| Compound | Case | Method | Remark | Result |
|---|---|---|---|---|
| amorphous organosilica (SiCOH) with a quarter of its siloxane linkages replaced by Si-CH2-Si (represented by Si32C16O48H32) | reaction Si-O + H2 → Si-H + H-O of one molecule with one Si-O bond, at a typical Si–O–Si linkage of 138°, breaking bond 1.62 Å, target Si bonded to 3 O and 1 C, leaving O to 2 Si | transition-state theory on r²SCAN+rVV10 | not checked against measurements; the glass is a bond-switching model; no tunnelling or back reaction | pre-exponential factor including the ZPE term at 25 °C (log10 of the value in s⁻¹) 10.6; log10 of the first-order rate constant in s⁻¹ at 400 °C for a molecule adjacent to the bond -11.1; log10 per-bond rate (s⁻¹, equilibrated with 1 bar of gas, 400 °C) -15.7; pre-exponential factor including the ZPE term at 400 °C (log10 of the value in s⁻¹) 10.6; log10 of the first-order rate constant in s⁻¹ at 900 °C for a molecule adjacent to the bond -2.0; log10 per-bond rate (s⁻¹, equilibrated with 1 bar of gas, 900 °C) -6.3 |
| hydrogenated amorphous silicon carbonitride (SiCN:H) with 39% H (modelled as Si36N22C28H54) | reaction Si-C + H2 → Si-H + H-C of one molecule with one Si-C bond, at one 1.89 Å bond picked as typical, with the attacked Si bonded to 1 N and 3 C, and the leaving C to 4 Si at angles of 89°, 104° and 132° to the bond | transition-state theory on r²SCAN+rVV10 | not checked against measurements; the glass is a bond-switching model; no tunnelling or back reaction | pre-exponential factor including the ZPE term at 900 °C (log10 of the value in s⁻¹) 11.9 |
| fluorosilicate glass (SiOF) with 7% F (modelled as Si36F8O68) | reaction Si-O + H2O → Si-OH + H-O of one molecule with one Si-O bond, at one 1.63 Å bond picked as typical, with the attacked Si bonded to 4 O, and the leaving O to 2 Si at an angle of 130° to the bond | transition-state theory on r²SCAN+rVV10 | not checked against measurements; the glass is a bond-switching model; no tunnelling or back reaction | pre-exponential factor including the ZPE term at 25 °C (log10 of the value in s⁻¹) 14.7; log10 of the first-order rate constant in s⁻¹ at 400 °C for a molecule adjacent to the bond 5.6; log10 per-bond rate (s⁻¹, equilibrated with 1 bar of gas, 400 °C) -5.3; pre-exponential factor including the ZPE term at 400 °C (log10 of the value in s⁻¹) 13.6; log10 of the first-order rate constant in s⁻¹ at 900 °C for a molecule adjacent to the bond 8.6; log10 per-bond rate (s⁻¹, equilibrated with 1 bar of gas, 900 °C) -0.9 |
| porous organosilicate glass (SiCOH) with two methyl groups to three Si (modelled as Si27C18O45H54) | reaction Si-O + NH3 → Si-NH2 + H-O of one molecule with one Si-O bond, at one 1.63 Å bond picked for a low product, with the attacked Si bonded to 3 O and 1 C, and the leaving O to 2 Si at an angle of 138° to the bond | transition-state theory on r²SCAN+rVV10 | not checked against measurements; the glass is a bond-switching model; no tunnelling or back reaction | pre-exponential factor including the ZPE term at 900 °C (log10 of the value in s⁻¹) 10.7 |
| borophosphosilicate glass with three B and two P to 14 Si (modelled as Si28B6P4O75) | reaction B-O + NH3 → B-NH2 + H-O of one molecule with one B-O bond, at one 1.36 Å bond picked as typical, with the attacked B bonded to 3 O, and the leaving O to 1 B and 1 Si at an angle of 127° to the bond | transition-state theory on r²SCAN+rVV10 | not checked against measurements; the glass is a bond-switching model; no tunnelling or back reaction | pre-exponential factor including the ZPE term at 900 °C (log10 of the value in s⁻¹) 13.8 |
| amorphous hydrogenated silicon carbide (a-SiC:H) containing 42 at.% hydrogen (Si40C44H60 model) | reaction Si-CH3 + HF → Si-F + CH4 of one molecule with one Si-CH3 bond, at one 1.88 Å bond picked for a low transition state, with the attacked Si bonded to 2 C and 2 Si, and the leaving C to 3 H and 1 Si at angles of 108°, 109° and 114° to the bond | transition-state theory on r²SCAN+rVV10 | not checked against measurements; the glass is a bond-switching model; no tunnelling or back reaction | pre-exponential factor including the ZPE term at 25 °C (log10 of the value in s⁻¹) 13.6; log10 of the first-order rate constant in s⁻¹ at 400 °C for a molecule adjacent to the bond 2.1; log10 per-bond rate (s⁻¹, equilibrated with 1 bar of gas, 400 °C) -2.8; pre-exponential factor including the ZPE term at 400 °C (log10 of the value in s⁻¹) 12.7; log10 of the first-order rate constant in s⁻¹ at 900 °C for a molecule adjacent to the bond 6.3; log10 per-bond rate (s⁻¹, equilibrated with 1 bar of gas, 900 °C) 1.0 |
| amorphous phase of SiO2 | reaction Si-O + HCl → Si-Cl + H-O of one molecule with one Si-O bond, one site chosen for a low-lying TS, d(Si–O) = 1.62 Å, ∠Si–O–Si = 128°, 4 O on the attacked Si, 2 Si on the leaving O | transition-state theory on r²SCAN+rVV10 | not checked against measurements; a learned potential made the glass; the highest of 2 saddles; rough, as the saddle's unstable mode wasn't resolved; a higher saddle may lie on the way; no tunnelling or back reaction | pre-exponential factor including the ZPE term at 25 °C (log10 of the value in s⁻¹) 9.6; log10 of the first-order rate constant in s⁻¹ at 400 °C for a molecule adjacent to the bond 2.5; log10 per-bond rate (s⁻¹, equilibrated with 1 bar of gas, 400 °C) -1.1; pre-exponential factor including the ZPE term at 400 °C (log10 of the value in s⁻¹) 10.2; log10 of the first-order rate constant in s⁻¹ at 900 °C for a molecule adjacent to the bond 5.9; log10 per-bond rate (s⁻¹, equilibrated with 1 bar of gas, 900 °C) 1.6 |
| P2O5-SiO2 glass with an atomic ratio Si:P of 8:1 (model composition Si32P4O74) | reaction Si-O + HCl → Si-Cl + H-O of one molecule with one Si-O bond, one site chosen for a low-lying TS, d(Si–O) = 1.63 Å, ∠Si–O–Si = 137°, 4 O on the attacked Si, 2 Si on the leaving O | transition-state theory on r²SCAN+rVV10 | not checked against measurements; the glass is a bond-switching model; the highest of 2 saddles; rough, as the saddle's unstable mode wasn't resolved; no tunnelling or back reaction | pre-exponential factor including the ZPE term at 900 °C (log10 of the value in s⁻¹) 11.5 |